DFT results

Crystal; Symmetry; Method; Result; experimental value
AgGe3Te4; Pm; r2SCAN+rVV10; bulk modulus 46 GPa; -
RhSbAs; P2_1/c; HSE06; "computed least direct gap 0.75 eV; computed band gap with spin-orbit coupling 0.60 eV"; band gap = 0.4 eV (ceramic, 300 to 500 K, thermal gap, approximate, resistivity vs temperature), band gap = 0.4 eV (ceramic, 300 to 500 K, approximate thermal gap, sintered sample, resistivity vs temperature)